| Formula | Symmetry | System | Functional | Remark | Equilibrium activation energy of diffusion by Rh vacancies, from its most stable site (Rh-rich) [eV] | Equilibrium activation energy of diffusion by Rh vacancies, from its most stable site (Al-rich) [eV] |
|---|---|---|---|---|---|---|
| RhAl | Pm3̄m, no. 221 | Mg solute, element-rich limits at μi = μi(pure element) or where a vacancy formation energy reaches zero, other compounds neglected | PBEsol on r2SCAN geometries | the same calculation in r2SCAN missed its lab check; this route is in doubt | 9.81 | 4.01 |